First-principles data

Task: estimate the r²SCAN+rVV10 result for MoO2Cl2 adsorbed on a full inhibitor layer of butanethiol (bound by BuSH → C4H9S* + ½ H2; 5.6 per nm²) on clean (110) facet of Cu (in-plane cell area 1.08 nm²).
Answer: d_min(O_molecule–H_inhibitor) 2.52 Å, vertical position of the precursor's Mo atom relative to the topmost non-hydrogen atom of the unperturbed layer, positive above 2.9 Å and Bader charge of the adsorbate -0.25 e

Q: What does transition-state theory on r²SCAN+rVV10 give for the reaction Si-H* + HfCp(NMe2)3 → Si-NMe2* + HfH(C5H5)(NMe2)2 (HfCp(NMe2)3 = (cyclopentadienyl)tris(dimethylamido)hafnium) on β-Si3N4(0001) with 6.0 Si-H/nm² and 6.0 NH/nm² (10 Pa gas pressure, 1.50 nm² cell) (remark: this method missed its lab check on sticking probabilities; with estimated vibrations)?
A: The log10 of the attempt frequency for reaction from the adsorbed state in s⁻¹ at 250 °C is 9.0 and the log10[k(250 °C)/s⁻¹] for the adsorbed precursor state reacting is -7.0.

Q: What does transition-state theory on rev-vdW-DF2//r²SCAN+rVV10 give for the reaction Ru(tmm)(CO)3 → Ru(tmm)(CO)2* + CO (Ru(tmm)(CO)3 = tricarbonyl(trimethylenemethane)ruthenium) at a full inhibitor layer of butanethiol (bound by BuSH + OH* → C4H9S* + H2O; 4.1 per nm²) on amorphous MoO3 with 4.1 OH per nm² (a model of molybdenum's native oxide) (1.46 nm² cell, gas at 10 Pa) (remark: not checked against measurements; an unconfirmed saddle; one patch of a glass that a learned potential made; with estimated vibrations)?
A: The log10[k(250 °C)/s⁻¹] for the adsorbed precursor state reacting is -12.8.

Task: estimate the transition-state theory on optB88-vdW//r²SCAN+rVV10 result for the reaction [C5H7O2]* + RuCpEt(CO)2 → Et* + [C5H7O2]Ru(C5H5)(CO)2* (RuCpEt(CO)2 = dicarbonyl(cyclopentadienyl)(ethyl)ruthenium) at a full inhibitor layer of acetylacetone (enol) (bound by Hacac → C5H7O2* + ½ H2; 3.4 per nm²) on bare TiN(100) surface (10 Pa gas pressure, 1.78 nm² cell) (remark: not checked against measurements; from a constrained structure, not a true saddle; its electronic state is in doubt; the final products' energy is unknown; with estimated vibrations).
Answer: log10 of the net rate per site in s⁻¹ at 150 °C, for this reaction in the absence of competing ones -52.5, log10 of the net rate per site in s⁻¹ at 250 °C, for this reaction in the absence of competing ones -42.9 and log10 of the net rate per site in s⁻¹ at 350 °C, for this reaction in the absence of competing ones -36.3

Q: What does r²SCAN+rVV10 give for the reaction [C6H5N]H* + Ru(EtCp)2 → [C6H5N]Ru(EtCp)* + EtCpH (Ru(EtCp)2 = bis(ethylcyclopentadienyl)ruthenium) at a full inhibitor layer of aniline (bound by aniline + OH* → C6H6N* + H2O; 3.8 per nm²), less one molecule per cell, on non-crystalline RuO2 skin on Ru(0001) carrying 3.8 OH groups per nm² (native oxide of ruthenium, modelled) (in-plane cell area 1.57 nm²) (remark: not checked against measurements; one patch of a glass that a learned potential made)?
A: The transition-state energy relative to the separated reactants is 1.99 eV and the activation energy from the adsorbed state is 3.27 eV.

Q: What does optB88-vdW//r²SCAN+rVV10 give for bis(cyclopentadienyl)nickel adsorbed on methylated amorphous SiO2 as a model for SiOCH, with 2.8 Si–CH3 nm⁻² and 1.4 OH nm⁻² (in-plane cell area 1.45 nm²) (remark: not checked against measurements; one patch of a glass that a learned potential made; the slab may have a lower form)?
A: The molecular adsorption energy (negative if bound) is -0.79 eV.

Q: What does transition-state theory on r²SCAN+rVV10 give for the reaction Hf(NMe2)4 → C8H23HfN4* + H* (by C-H scission, on the surface's metal atoms; Hf(NMe2)4 = tetrakis(dimethylamido)hafnium) at a full inhibitor layer of aniline (bound by aniline → C6H6N* + ½ H2; 4.0 per nm²) on Ru(0001) surface covered by a quarter monolayer of oxygen on hcp sites in a (2×2) pattern (10 Pa gas pressure, 1.76 nm² cell) (remark: not checked against measurements; a product has no bond to the surface, and might desorb; with estimated vibrations)?
A: The log10 of the reverse rate constant in s⁻¹ at 250 °C is 8.1.

Task: estimate the transition-state theory on rev-vdW-DF2//r²SCAN+rVV10 (no better than guessing on published processes) result for the initial uptake of bis(N,N'-diisopropylacetamidinato)manganese with no inhibitor on Cu(111) (bare) versus SiOCH, represented by methylated amorphous SiO2 with 2.8 Si–CH3 and 1.4 OH per nm² (precursor partial pressure 10 Pa) (remark: this method missed its lab check on sticking probabilities; first steps on ideal surfaces, not a film's selectivity; one patch of a glass that a learned potential made; the slab may have a lower form; this approach missed its lab check on selectivity; uptake on Cu(111) may be too high; uptake on SiOCH may be too high).
Answer: log10 of the uptake rate ratio of Cu(111) to SiOCH at 150 °C 0.0 and log10 of the uptake rate ratio of Cu(111) to SiOCH at 250 °C -0.7

Task: estimate the r²SCAN+rVV10 result for the reaction MoO2Cl2 → MoO2Cl* + Cl* at a full inhibitor layer of (dimethylamino)trimethylsilane (bound by SiMe3(NMe2) → SiC3H9* + C2H6N*; 1.1 per nm²), less one molecule per cell, on Mo(110), with half a layer of O in threefold hollows (2×1) (1.82 nm² cell) (remark: an unconfirmed saddle).
Answer: Bader atomic charge of the Cl atom taking part in the reaction, at the transition state -0.58 e

Task: estimate the transition-state theory on optB88-vdW//r²SCAN+rVV10 result for the reaction MoO2(acac)* + H2 → MoHO(OH)(acac)* on a-TiO2 (4.1 OH/nm²) bearing O-MoO2(acac)* formed by O-H* + MoO2(acac)2 → O-MoO2(acac)* + Hacac (10 Pa gas pressure, 1.46 nm² cell) (remark: not checked against measurements; one patch of a glass that a learned potential made; the precursor's own reaction is doubtful; with estimated vibrations).
Answer: log10[k(250 °C)/s⁻¹] for the adsorbed precursor state reacting -6.6

Q: What does r²SCAN+rVV10 give for bis(ethylcyclopentadienyl)ruthenium adsorbed on a full inhibitor layer of 3-hexyne (bound by hexyne + H* → C6H11*; 2.8 per nm²), less one molecule per cell, on Cu2O(100) model of the Cu native oxide, with 5.6 bridging OH sites per nm² (in-plane cell area 1.43 nm²) (remark: not checked against measurements)?
A: The molecular adsorption energy (negative if bound) is -1.09 eV.

Q: What does transition-state theory on optB88-vdW//r²SCAN+rVV10 (no better than guessing on published processes) give for the initial uptake of tris(acetylacetonato)ruthenium with no inhibitor on W(110) (bare) against a-Si3N4 terminated by NH2 at 4.3 per nm² and NH at 4.3 per nm² (precursor partial pressure 10 Pa) (remark: r2SCAN+rVV10 missed its lab check on sticking probabilities; first steps on ideal surfaces, not a film's selectivity; one patch of a glass that a learned potential made; the slab has a lower form; this approach missed its lab check on selectivity; uptake on W(110) may be too high)?
A: The log10 of the uptake rate ratio of W(110) to Si3N4 at 150 °C is 10.5, the log10 of the uptake rate ratio of W(110) to Si3N4 at 250 °C is 10.0 and the log10 of the uptake rate ratio of W(110) to Si3N4 at 350 °C is 9.6.

Task: estimate the transition-state theory on optB88-vdW//r²SCAN+rVV10 result for HfCl4 adsorbed on a full inhibitor layer of butyl(dimethylamino)dimethylsilane (bound by SiMe2(nBu)(NMe2) + H* → SiC6H15* + C2H7N; 2.5 per nm²), less one molecule per cell, on amorphous HfO2 with 6.7 OH/nm² (10 Pa gas pressure, 1.19 nm² cell) (remark: not checked against measurements; one patch of a glass that a learned potential made; with estimated vibrations).
Answer: log10(θ) at adsorption-desorption equilibrium for the intact molecule, 250 °C, reactions ignored 0.0

Task: estimate the rev-vdW-DF2//r²SCAN+rVV10 result for the reaction [C5H4N]* + MoO2Cl2 → Cl* + [C5H4N]MoO2Cl* at a full inhibitor layer of pyridine (bound by pyridine → C5H4N* + ½ H2; 4.2 per nm²) on bare Pt(111) (1.67 nm² cell) (remark: not checked against measurements).
Answer: reaction energy with the products still adsorbed, referenced to the separated reactants 0.66 eV

Task: estimate the optB88-vdW//r²SCAN+rVV10 result for tetrakis(dimethylamido)hafnium adsorbed on a full inhibitor layer of (dimethylamino)trimethylsilane (bound by SiMe3(NMe2) → SiC5H14N* + ½ H2; 1.9 per nm²), less one molecule per cell, on clean (111) facet of Ir (in-plane cell area 1.59 nm²) (remark: not checked against measurements).
Answer: molecular adsorption energy (negative if bound) -2.59 eV

Task: estimate the transition-state theory on r²SCAN+rVV10 result for the reaction C3H7O* → C3H7* + O* at a full inhibitor layer of isopropanol (bound by iPrOH → C3H7O* + ½ H2; 4.0 per nm²) on clean (110) facet of W (in-plane cell area 1.48 nm²) (remark: this method missed its lab check on layers' densities and losses; a higher saddle may lie on the way; an unconfirmed saddle; an upper limit; its electronic state is in doubt; the loss may only thin the layer; the product can fall back, so it assumes a further step that takes 1 s; the products may lie far above their lowest places; with estimated vibrations).
Answer: log10 of the net rate per site in s⁻¹ at 150 °C, for this reaction in the absence of competing ones 6.0, log10 of the net rate per site in s⁻¹ at 250 °C, for this reaction in the absence of competing ones 7.4, log10 of the net rate per site in s⁻¹ at 350 °C, for this reaction in the absence of competing ones 6.8 and log10 of the net rate per site in s⁻¹ at 450 °C, for this reaction in the absence of competing ones 5.8

Q: What does rev-vdW-DF2//r²SCAN+rVV10 give for the reaction MoOF4 → MoF4* + O* on bare cubic TaN(100), distorted (in-plane cell area 1.54 nm²) (remark: not checked against measurements; a structure isn't fully relaxed; its electronic state is in doubt; other bonds change too; the ideal slab's distortion is peculiar to this cell)?
A: The reaction energy with the products still adsorbed, referenced to the separated reactants is -5.90 eV.

Task: estimate the RPBE//r²SCAN+rVV10 result for the reaction C2H5O* → C2H4O + H* at a full inhibitor layer of ethanol (bound by EtOH → C2H5O* + H*; 5.1 per nm²) on clean TiSi2(001) with the C54 structure (in-plane cell area 1.57 nm²) (remark: r2SCAN+rVV10 missed its lab check on layers' densities and losses; a lower path may exist; the slab has a lower form).
Answer: activation barrier 2.02 eV and largest barrier from a minimum on the path itself 1.90 eV

Q: What does HSE06-D3(BJ)//r²SCAN+rVV10 give for the reaction Ru(chd)(CO)2* + H2 → RuH(CO)2(chd·H)* on hydroxylated monoclinic ZrO2(-111), with 4.5 bridging OH per nm², carrying the product of Ru(chd)(CO)3 → Ru(chd)(CO)2* + CO (in-plane cell area 1.33 nm²) (remark: not checked against measurements; other bonds change too; the path runs on past a lower product; the reference surface relaxed to a lower form)?
A: The reaction energy with the products still adsorbed, referenced to the separated reactants is 0.53 eV.

Q: What does transition-state theory on r²SCAN+rVV10 give for the reaction Ru(tmm)(CO)3 → Ru(tmm)(CO)2* + CO (Ru(tmm)(CO)3 = tricarbonyl(trimethylenemethane)ruthenium) on Cl-passivated Si(100)-2×1 with each dimer atom bonded to one Cl (10 Pa gas pressure, 1.18 nm² cell) (remark: this method missed its lab check on sticking probabilities)?
A: The Ea(from adsorbed state, 250 °C) in the Arrhenius rate law is 1.87 eV, the log10 of the attempt frequency for reaction from the adsorbed state in s⁻¹ at 250 °C is 13.9, the log10[k(250 °C)/s⁻¹] for the adsorbed precursor state reacting is -4.0, the log10 of the reverse rate constant in s⁻¹ at 250 °C is 8.4 and the log10 of the reactive sticking coefficient at 250 °C is -18.3.

Q: What does transition-state theory on rev-vdW-DF2//r²SCAN+rVV10 give for the reaction O-H* + MoO2(acac)2 → O-MoO2(acac)* + Hacac (MoO2(acac)2 = bis(acetylacetonato)dioxomolybdenum) at a full inhibitor layer of acetylacetone (enol) (bound by Hacac + OH* → C5H7O2* + H2O; 3.6 per nm²), less one molecule per cell, on amorphous Al2O3 with 7.2 OH per nm² (1.11 nm² cell, gas at 10 Pa) (remark: not checked against measurements; from a constrained structure, not a true saddle; one patch of a glass that a learned potential made; the inhibitors move aside, over an unknown barrier; the slab has a lower form; the top may be a constrained point on the way into the layer; with estimated vibrations)?
A: The log10 of the reverse rate constant in s⁻¹ at 250 °C is 6.2 and the log10 of the reactive sticking coefficient at 250 °C is -12.2.

Task: estimate the transition-state theory on rev-vdW-DF2//r²SCAN+rVV10 result for the reaction O-[C3H9Si]* + Hf(NMe2)4 → O-Hf(NMe2)3* + [C3H9Si]NMe2 (Hf(NMe2)4 = tetrakis(dimethylamido)hafnium) at a full inhibitor layer of (dimethylamino)trimethylsilane (bound by SiMe3(NMe2) + H* → SiC3H9* + C2H7N; 3.3 per nm²), less one molecule per cell, on Si0.5Ge0.5(100) with Si–Ge dimers each carrying OH on the Si and H on the Ge, the OH alternating sides along the row (10 Pa gas pressure, 1.22 nm² cell) (remark: not checked against measurements; from a constrained structure, not a true saddle; one random arrangement of the alloy; with estimated vibrations).
Answer: log10 of the net rate per site in s⁻¹ at 150 °C, for this reaction in the absence of competing ones -28.6, log10 of the net rate per site in s⁻¹ at 250 °C, for this reaction in the absence of competing ones -24.4 and log10 of the net rate per site in s⁻¹ at 350 °C, for this reaction in the absence of competing ones -21.5

Q: What does transition-state theory on r²SCAN+rVV10 give for the reaction O-H* + MoF6 → O-MoF5* + HF (with that O pulled off the surface in the product's settled form) on amorphous InGaZnO4 with 6.9 OH per nm² (1.16 nm² cell, gas at 10 Pa) (remark: not checked against measurements; a lower, reacted state exists; one patch of a glass that a learned potential made; other bonds change too; the slab has a lower form; with estimated vibrations)?
A: The Ea for desorption of the gaseous product (Arrhenius, 250 °C) is 0.96 eV, the log10 of the prefactor of desorption of the gaseous product in s⁻¹ at 250 °C is 16.4 and the lg(k_des/s⁻¹) for gaseous product desorption, T = 250 °C is 7.2.

Task: estimate the transition-state theory on rev-vdW-DF2//r²SCAN+rVV10 result for tricarbonyl(trimethylenemethane)ruthenium adsorbed on a full inhibitor layer of butylphosphonic acid (bound by BuPO3H2 → PC4H10O3* + ½ H2; 5.4 per nm²), less one molecule per cell, on clean (0001) facet of Co (10 Pa gas pressure, 1.47 nm² cell) (remark: not checked against measurements; with estimated vibrations).
Answer: log10(θ) at adsorption-desorption equilibrium for the intact molecule, 250 °C, reactions ignored -8.8